First-principles data

formula  case  functional  remark  result
near-interface Ga dangling bond backed by three N, SiO2 on GaN(1-100)  0.7 Å into the GaN from interface 2, total charge 0, reaction: Ga• + HF → Ga-F + H  LC-ωPBE + transition-state theory with a kT/h prefactor  one path at one site in one model; an end point may not be fully relaxed; more than one step, with one saddle converged; not checked against measurements  log10 of the zero-point-corrected forward rate per second (at 125 °C) -6.4; log10 of the zero-point-corrected forward rate per second (at 400 °C) 1.7; log10 of the zero-point-corrected reverse rate per second (at 125 °C) -1.3; log10 of the zero-point-corrected reverse rate per second (at 400 °C) 4.7
O vacancy near the interface of SiO2 on a Si0.5Ge0.5(001) layer strained to the Si lattice  5.7 Å into the amorphous SiO2 from interface 1, total charge 0, reaction: Si-Si + HF → Si-F + H-Si  RPBE + transition-state theory with a kT/h prefactor  one path at one site in one model; the reactants have a lower arrangement; not checked against measurements  log10 of the zero-point-corrected forward rate per second (at 125 °C) -1.6; log10 of the zero-point-corrected forward rate per second (at 400 °C) 4.6